Simulation summary

Crystal	Symmetry	Case	Theory	B_0 [GPa]
ordered Si0.5Sn0.25Ge0.25	P-4m2	superlattice period 2 + 2	GGA-PBEsol	70